Computed values

We ran LAK with a full core hole on r2SCAN geometries on a hydroxyl's O at interstitial H (charge +1) in amorphous InGaZnO4 (cooled at 3 K/ps) (remark: such values missed their lab check; a learned potential made the glass; some sites include a lasting rearrangement of the glass) and found that its onset of the O K-edge absorption (where the cross-section reaches 0.25 Mb, with 1 eV broadening, calibrated to ZnO's measured peak, mean over the 4 sites where it's bonded to 1 In and 1 Ga) is 533.49 eV, its onset of the O K-edge absorption (where the cross-section reaches 0.25 Mb, with 1 eV broadening, calibrated to ZnO's measured peak, mean over the 3 sites where it's bonded to 1 In, 1 Ga and 1 Zn) is 533.52 eV, its onset of the O K-edge absorption (where the cross-section reaches 0.25 Mb, with 1 eV broadening, calibrated to ZnO's measured peak, mean over the 3 sites where it's bonded to 1 In and 1 Zn) is 533.30 eV, its onset of the O K-edge absorption (where the cross-section reaches 0.25 Mb, with 1 eV broadening, calibrated to ZnO's measured peak, mean over the 4 sites where it's bonded to 1 In and 2 Zn) is 533.78 eV, its centroid of the O K-edge absorption (over 528 to 548 eV, with 1 eV broadening, calibrated to ZnO's measured peak, mean over 33 sites) is 539.41 eV and its centroid of the O K-edge absorption (over 528 to 548 eV, with 1 eV broadening, calibrated to ZnO's measured peak, lowest of 33 sites) is 538.89 eV.